crystal & symmetry & case & method & remark & result & measured \\
\hline
Tl2O & P-3m1 & - & r2SCAN & - & shear modulus of elasticity 10 GPa; modulus of elasticity in tension 26 GPa & - \\
ordered Mg0.5Zn0.5Sb2(1 0 0) surface & F222 & - & r2SCAN & - & E_surf 0.37 J/m2 & - \\
W2MoB6(3 1 0) surface & Cmcm & - & r2SCAN & - & E_surf 3.16 J/m2 & - \\
ScNb3O & P4/mmm & - & PBEsol & - & magnetic moment 0.00 μ_B/atom & - \\
Zr2WSiS8 & P312 & - & r2SCAN+rVV10 & - & ΔHf -1.21 eV/atom & - \\
LaB3O6 & Cc & - & HSE06 & - & computed direct band gap 7.08 eV; density ρ 4.71 g/cm³; energy relative to competing phases 53 meV atom⁻¹ & LaB3O6 (C2/c): density 4.219 g/cm³ (single crystal, calculated from X-ray cell) \\
BiGeAsO6(2-1-12) surface & P312 & - & r2SCAN & - & E_surf 0.92 J/m2 & - \\
GaRh3O6 & Pc & temperature: 900, bands: hse06, carriers: electrons, doping: 19 & AMSET without the carriers' screening of phonons (r2SCAN's bands fitted to HSE06's, with spin-orbit coupling) & - & AMSET-predicted Seebeck coefficient α at 900 K for 10¹⁹ cm⁻³ electron doping -618 μV K⁻¹; peak n-type thermoelectric power factor S²σ at 900 K from AMSET 16.9 μW/(cm K²); peak n-type thermoelectric power factor S²σ at 900 K along the most favorable axis, from AMSET 19.5 μW/(cm K²); n-type power factor anisotropy at 900 K (AMSET, best-axis peak over worst-axis value at the same doping) 1.6; maximum n-type thermoelectric figure of merit at 900 K for an assumed κL 1.02 & - \\
Sr8Mg2NiPt & Imm2 & - & r2SCAN & the magnetic order is undecided & maximum local magnetic moment 0.11 Bohr magnetons; saturation magnetisation μ_0M_s 0.02 T; absolute DOS spin polarization at EF 26 % & - \\
As2Te2Se & P21/c & temperature: 300 & Boltzmann equation in PET-MAD, on a structure that the potential relaxed and DFT didn't & - & coherence fraction κC/κL at 300 K (MLIP, BTE) 16.11 %; 4-phonon scattering normalised by total scattering for heat-transporting modes at 300 K (phonon Boltzmann equation, MLFF) 9.5 %; mean free path above which phonons carry half of the heat at 300 K (Boltzmann transport, machine-learned potential) 12.9 nm; lattice thermal conductivity along the a axis at 300 K from the Boltzmann transport equation with a machine learning interatomic potential 0.34 W m⁻¹ K⁻¹; b-axis lattice thermal conductivity at 300 K (machine-learned interatomic potential, phonon BTE) 0.54 W m⁻¹ K⁻¹; MLIP-based BTE lattice thermal conductivity along c at 300 K 0.72 W m⁻¹ K⁻¹ & - \\
Y4C2F & Imma & - & r2SCAN & - & average volume per atom 19.0 Å³ per atom & - \\
AlTiCl6 & P-31m & - & r2SCAN+U+rVV10 & - & computed VBM–CBM gap 1.91 eV & - \\